formula  symmetry  case  method  remark  result
Ta3ReS6Se2  Imm2  (010) biaxial strain, ε = -3%  HISS  -  density of states within about 0.4 eV of the Fermi level 0.264 states/eV per atom
Fe5GaAl2  I4/mmm  -  r2SCAN  doubtful: it relaxed to a cell whose proportions differ from the given one's by over 8%  density of states within about 0.4 eV of the Fermi level 0.655 states/eV per atom; spin polarisation near the Fermi level -43.56 %; largest spin moment on one atom 2.726 μB
GeSi5C5Sn  Pmm2  -  LDA  -  density of states within about 0.4 eV of the Fermi level 0.129 states/eV per atom
Co2AlSn  P4/mmm  P4/mmm site ordering, fraction of unlike pairs = 67%  r2SCAN  -  density of states within about 0.4 eV of the Fermi level 0.297 states/eV per atom; spin polarisation near the Fermi level 21.68 %; largest spin moment on one atom 0.820 μB
NiPtAg4Cu10  Pm  uniaxial strain ∥ [001]: +3%  PBEsol  -  density of states within about 0.4 eV of the Fermi level 0.403 states/eV per atom; energy relative to the unstrained cell 6.530 meV/atom; uniaxial stress, positive in tension 5.369 GPa
Y5TiZn6  Immm  -  PBEsol  -  density of states within about 0.4 eV of the Fermi level 0.894 states/eV per atom; shear modulus (Hill average) 34.02 GPa; Young's modulus (Hill average) 88.27 GPa; Poisson's ratio (Hill average) 0.297; longitudinal speed of sound in a polycrystal 4.439 km/s; transverse speed of sound in a polycrystal 2.384 km/s
Hf4Nb3C6  R-3m  on the lattice of Al4Nb3C6  PBEsol  -  density of states within about 0.4 eV of the Fermi level 0.432 states/eV per atom
VAg2  C2/m  -  PBEsol  -  density of states within about 0.4 eV of the Fermi level 0.684 states/eV per atom
Sc4SbS2  Cmcm  (001) biaxial strain, ε = -3%  HISS  -  density of states within about 0.4 eV of the Fermi level 0.370 states/eV per atom; energy relative to the unstrained cell 18.39 meV/atom; mean in-plane stress, positive in tension -4.922 GPa
LuNi2Si3  I4/mmm  using the ScNi2Si3 cell parameters  MS1  -  density of states within about 0.4 eV of the Fermi level 0.432 states/eV per atom
Ru2Co8In5Ga  I4/mmm  -  WC  -  density of states within about 0.4 eV of the Fermi level 0.953 states/eV per atom; spin polarisation near the Fermi level -24.06 %; largest spin moment on one atom 1.489 μB
Nb2Ta2SSe7  P3m1  -  HSE06+D3(BJ)  -  density of states within about 0.4 eV of the Fermi level 0.415 states/eV per atom
LuCu6O8  Fm-3m  -  PBEsol+SOC  -  density of states within about 0.4 eV of the Fermi level 0.453 states/eV per atom
ZrNbMn2  I41/amd  spins ferromagnetic  PBEsol  -  density of states within about 0.4 eV of the Fermi level 0.874 states/eV per atom; spin polarisation near the Fermi level -16.42 %; largest spin moment on one atom 0.277 μB
W3GaC2  P63/mmc  -  r2SCAN  -  density of states within about 0.4 eV of the Fermi level 0.567 states/eV per atom; shear modulus (Hill average) 106.9 GPa; Young's modulus (Hill average) 281.8 GPa; elastic constant C11 394.4 GPa; elastic constant C12 193.3 GPa; elastic constant C13 192.6 GPa
Hf3NbO8  Cmmm  -  WC  -  density of states within about 0.4 eV of the Fermi level 0.405 states/eV per atom
Fe3Pd2Ni  Imma  -  PBEsol  -  density of states within about 0.4 eV of the Fermi level 0.731 states/eV per atom; spin polarisation near the Fermi level -51.13 %; shear modulus (Hill average) 90.68 GPa; Young's modulus (Hill average) 236.6 GPa; largest spin moment on one atom 2.889 μB; Poisson's ratio (Hill average) 0.304
Cu2PtNiAl4  P4/mmm  -  r2SCAN  -  density of states within about 0.4 eV of the Fermi level 0.226 states/eV per atom
TiCo2Ge  Pm-3m  -  r2SCAN  -  density of states within about 0.4 eV of the Fermi level 0.358 states/eV per atom; spin polarisation near the Fermi level 79.66 %; largest spin moment on one atom 1.199 μB; energy relative to the Fm-3m order 190.5 meV/atom
C26H12Br4FeO2S12  C2/c  (001) plane strained biaxially by +2%, remaining dimensions unchanged  LDA  -  density of states within about 0.4 eV of the Fermi level 0.100 states/eV per atom; spin polarisation near the Fermi level -34.08 %; largest spin moment on one atom 3.591 μB
HfZrTiNi4As3P  Pm  -2% biaxial strain in the (001) plane  r2SCAN  doubtful: the average over energy may be far from the value at the Fermi level itself, and can even change the other way  density of states within about 0.4 eV of the Fermi level 0.365 states/eV per atom
IrGa4Al  I4/mcm  (001) biaxial strain, ε = -3.6%  r2SCAN+rVV10  doubtful: the average over energy may be far from the value at the Fermi level itself, and can even change the other way  density of states within about 0.4 eV of the Fermi level 0.354 states/eV per atom
Ge6Si5C5  Cm  -  LDA  -  density of states within about 0.4 eV of the Fermi level 0.234 states/eV per atom
NiPdZn10  Imm2  uniaxial strain ∥ [010]: +0.75%  HSE06  -  density of states within about 0.4 eV of the Fermi level 0.240 states/eV per atom; energy relative to the unstrained cell 0.384 meV/atom; uniaxial stress, positive in tension 0.929 GPa